DFT results

| formula | system | method | remark | BE(C 1s) relative to E_vac of the surface prior to adsorption (single-line experimental calibration) [eV] |
|---|---|---|---|---|
| α-cristobalite SiO2(101) with 4.9 single silanols per nm² | C atom (in C2H7HfO2S; bonded to 3 H and O; one of 2 alike) of the adsorbed product of the step O-Hf(OMe)3* + H2S → O-Hf(OMe)2(SH)* + MeOH (earlier: Hf(OMe)4 monomer binds at O-H and loses OMe as MeOH), coverage 0.61 per nm² | r²SCAN ΔSCF on r²SCAN+rVV10 geometries | its lab check passed, but had no case like this; the product may have lower forms | 291.85 |